Calculated properties

Crystal  Symmetry  Functional  Result
Cu$_2$SnS$_2$  Pm  r²SCAN  average on-site force constant of Cu 61 N/m; average on-site force constant of Sn 68 N/m; average on-site force constant of S 112 N/m
filled skutterudite ThFe$_4$P$_{12}$  -  r²SCAN  average on-site force constant of Th 147 N/m; average on-site force constant of Fe 337 N/m; average on-site force constant of P 216 N/m
V$_3$Se$_4$  C2/m  r²SCAN  average on-site force constant of V 137 N/m; average on-site force constant of Se 140 N/m
Zn$_4$B$_6$O$_{12}$S  I$\bar{4}$3m  r²SCAN  average on-site force constant of Zn 189 N/m; average on-site force constant of B 486 N/m; average on-site force constant of O 402 N/m; average on-site force constant of S 192 N/m
CuCd$_2$InS$_4$  I$\bar{4}$2m  r²SCAN  average on-site force constant of Cu 52 N/m; average on-site force constant of Cd 96 N/m; average on-site force constant of In 151 N/m; average on-site force constant of S 133 N/m
NbCuGa$_2$  P4/mmm  r²SCAN  average on-site force constant of Nb 221 N/m; average on-site force constant of Cu 72 N/m; average on-site force constant of Ga 128 N/m
linnaeite (tricobalt tetrasulfide)  -  r²SCAN  average on-site force constant of Co 218 N/m; average on-site force constant of S 187 N/m
La$_3$MgAlSe$_7$  P6$_3$  r²SCAN+rVV10  average on-site force constant of La 103 N/m; average on-site force constant of Mg 78 N/m; average on-site force constant of Al 179 N/m; average on-site force constant of Se 101 N/m
MgSe$_2$  Pnnm  r²SCAN  average on-site force constant of Mg 75 N/m; average on-site force constant of Se 119 N/m
Al$_4$SiC$_4$  P6$_3$mc  r²SCAN  average on-site force constant of Al 274 N/m; average on-site force constant of Si 322 N/m; average on-site force constant of C 318 N/m
Ba$_2$MgGa$_2$P$_4$  C2/m  r²SCAN  average on-site force constant of Ba 60 N/m; average on-site force constant of Mg 57 N/m; average on-site force constant of Ga 132 N/m; average on-site force constant of P 112 N/m
MgV$_2$O$_4$  Cm  r²SCAN+U  average on-site force constant of Mg 197 N/m; average on-site force constant of V 304 N/m; average on-site force constant of O 209 N/m
gibbsite Al(OH)3  P21/c  r²SCAN+rVV10  average on-site force constant of Al 363 N/m; average on-site force constant of O 438 N/m; average on-site force constant of H 268 N/m
Mn$_2$FeGe$_5$  P$\bar{4}$n2  r²SCAN  average on-site force constant of Mn 173 N/m; average on-site force constant of Fe 152 N/m; average on-site force constant of Ge 127 N/m
Ba$_2$(BO$_3$)Br  P$\bar{3}$m1  r²SCAN  average on-site force constant of Ba 102 N/m; average on-site force constant of B 584 N/m; average on-site force constant of O 268 N/m; average on-site force constant of Br 38 N/m
CuAsTeO$_6$  P$\bar{3}$1c  r²SCAN  average on-site force constant of Cu 30 N/m; average on-site force constant of As 492 N/m; average on-site force constant of Te 649 N/m; average on-site force constant of O 217 N/m